First-principles data

According to r2SCAN+U, trigonal VMnAgCl$_{6}$ (No. 163) has an electric field gradient V$_{zz}$ at Ag of -1.38 ×10²¹ V/m², an asymmetry parameter of the electric field gradient at Ag of 0.00, an electric field gradient V$_{zz}$ at Mn of 0.89 ×10²¹ V/m², an asymmetry parameter of the electric field gradient at Mn of 0.00, an unsigned quadrupole coupling constant (QCC) of Mn of 7.09 MHz and a position of the highest-frequency peak in the manganese NQR spectrum of 2.13 MHz.

At the r2SCAN level, trigonal Ta$_{2}$InS$_{6}$ (No. 164) shows an electric field gradient V$_{zz}$ at Ta of 10.2 ×10²¹ V/m², an asymmetry parameter of the electric field gradient at Ta of 0.88, an unsigned quadrupole coupling constant (QCC) of Ta of 782 MHz and a position of the highest-frequency peak in the tantalum NQR spectrum of 154 MHz.

At the r2SCAN level, CaSnV2O8 (C2/m) shows an electric field gradient V$_{zz}$ at V of 1.54 ×10²¹ V/m², an asymmetry parameter of the electric field gradient at V of 0.02, an unsigned quadrupole coupling constant (QCC) of V of 1.94 MHz and a position of the highest-frequency peak in the vanadium NQR spectrum of 0.416 MHz.

At the r2SCAN level, cubic K$_{6}$O$_{5}$PCl (No. 216) shows an electric field gradient V$_{zz}$ at K of 4.77 ×10²¹ V/m², an asymmetry parameter of the electric field gradient at K of 0.45, an unsigned quadrupole coupling constant (QCC) of K of 6.95 MHz, a position of the highest-frequency peak in the potassium NQR spectrum of 3.59 MHz, an electric field gradient V$_{zz}$ at P of 0.00 ×10²¹ V/m² and an electric field gradient V$_{zz}$ at Cl of 0.00 ×10²¹ V/m².

At the r2SCAN level, orthorhombic Al$_{3}$GaPt$_{2}$ (No. 26) shows an electric field gradient V$_{zz}$ at Ga of -3.42 ×10²¹ V/m², an asymmetry parameter of the electric field gradient at Ga of 0.55, an unsigned quadrupole coupling constant (QCC) of Ga of 14.1 MHz and a position of the highest-frequency peak in the gallium NQR spectrum of 7.43 MHz.

At the r2SCAN+U+rVV10 level, orthorhombic MnNa$_{2}$I$_{2}$Br$_{2}$ (No. 65) shows an electric field gradient V$_{zz}$ at Na of 0.21 ×10²¹ V/m², an asymmetry parameter of the electric field gradient at Na of 0.59, an unsigned quadrupole coupling constant (QCC) of Na of 0.532 MHz, a position of the highest-frequency peak in the sodium NQR spectrum of 0.281 MHz, an electric field gradient V$_{zz}$ at Mn of 0.37 ×10²¹ V/m² and an asymmetry parameter of the electric field gradient at Mn of 0.27.

According to r2SCAN+rVV10, tetragonal AlZn$_{2}$Te$_{4}$ (No. 111) has an electric field gradient V$_{zz}$ at Zn of -0.63 ×10²¹ V/m², an asymmetry parameter of the electric field gradient at Zn of 0.23, an unsigned quadrupole coupling constant (QCC) of Zn of 1.85 MHz, a position of the highest-frequency peak in the zinc NQR spectrum of 0.549 MHz, an electric field gradient V$_{zz}$ at Al of 0.37 ×10²¹ V/m² and an asymmetry parameter of the electric field gradient at Al of 0.00.

At the r2SCAN level, V11W2 (R-3m) shows an electric field gradient V$_{zz}$ at W of -4.01 ×10²¹ V/m² and an asymmetry parameter of the electric field gradient at W of 0.01.

According to r2SCAN, tetragonal InAu$_{2}$Mg$_{2}$ (No. 127) has an electric field gradient V$_{zz}$ at Mg of 1.31 ×10²¹ V/m², an asymmetry parameter of the electric field gradient at Mg of 0.48, an unsigned quadrupole coupling constant (QCC) of Mg of 6.31 MHz, a position of the highest-frequency peak in the magnesium NQR spectrum of 1.82 MHz, an electric field gradient V$_{zz}$ at In of 12.0 ×10²¹ V/m² and an asymmetry parameter of the electric field gradient at In of 0.00.

According to r2SCAN+rVV10, rhombohedral Bi$_{3}$As (No. 160) has an electric field gradient V$_{zz}$ at As of -5.11 ×10²¹ V/m², an asymmetry parameter of the electric field gradient at As of 0.00, an unsigned quadrupole coupling constant (QCC) of As of 38.4 MHz and a position of the highest-frequency peak in the arsenic NQR spectrum of 19.2 MHz.

At the r2SCAN level, triclinic Mo$_{3}$InMgLiO$_{12}$ (No. 2) shows an electric field gradient V$_{zz}$ at Li of -0.103 ×10²¹ V/m², an asymmetry parameter of the electric field gradient at Li of 0.72, an unsigned quadrupole coupling constant (QCC) of Li of 0.099 MHz, a position of the highest-frequency peak in the lithium NQR spectrum of 0.054 MHz, an electric field gradient V$_{zz}$ at Mg of 0.62 ×10²¹ V/m² and an asymmetry parameter of the electric field gradient at Mg of 0.57.

At the r2SCAN level, CrBe12 (I4/mmm) shows an electric field gradient V$_{zz}$ at Cr of -1.22 ×10²¹ V/m², an asymmetry parameter of the electric field gradient at Cr of 0.00, an unsigned quadrupole coupling constant (QCC) of Cr of 4.42 MHz and a position of the highest-frequency peak in the chromium NQR spectrum of 2.21 MHz.

At the r2SCAN+rVV10 level, trigonal Pb$_{2}$I$_{3}$Cl (No. 164) shows an electric field gradient V$_{zz}$ at I of 3.49 ×10²¹ V/m², an asymmetry parameter of the electric field gradient at I of 0.96, an unsigned quadrupole coupling constant (QCC) of I of 58.0 MHz, a position of the highest-frequency peak in the iodine NQR spectrum of 15.4 MHz, an electric field gradient V$_{zz}$ at Cl of -3.22 ×10²¹ V/m² and an asymmetry parameter of the electric field gradient at Cl of 0.00.

At the r2SCAN level, orthorhombic LiCs$_{2}$PO$_{4}$ (No. 36) shows an electric field gradient V$_{zz}$ at Li of 0.169 ×10²¹ V/m², an asymmetry parameter of the electric field gradient at Li of 0.51, an unsigned quadrupole coupling constant (QCC) of Li of 0.163 MHz, a position of the highest-frequency peak in the lithium NQR spectrum of 0.085 MHz, an electric field gradient V$_{zz}$ at P of 0.59 ×10²¹ V/m² and an asymmetry parameter of the electric field gradient at P of 0.00.

According to r2SCAN, trigonal Cd$_{2}$SrBaO$_{2}$S$_{2}$ (No. 156) has an electric field gradient V$_{zz}$ at Ba of 12.2 ×10²¹ V/m², an asymmetry parameter of the electric field gradient at Ba of 0.00, an unsigned quadrupole coupling constant (QCC) of Ba of 69.5 MHz, a position of the highest-frequency peak in the barium NQR spectrum of 34.8 MHz, an electric field gradient V$_{zz}$ at Sr of 10.8 ×10²¹ V/m² and an asymmetry parameter of the electric field gradient at Sr of 0.00.

According to r2SCAN+rVV10, trigonal TcLiCsBr$_{6}$ (No. 149) has an electric field gradient V$_{zz}$ at Cs of -7.05 ×10²¹ V/m², an asymmetry parameter of the electric field gradient at Cs of 0.00, an unsigned quadrupole coupling constant (QCC) of Cs of 0.584 MHz, a position of the highest-frequency peak in the cesium NQR spectrum of 0.125 MHz, an electric field gradient V$_{zz}$ at Li of 0.01 ×10²¹ V/m² and an asymmetry parameter of the electric field gradient at Li of 0.03.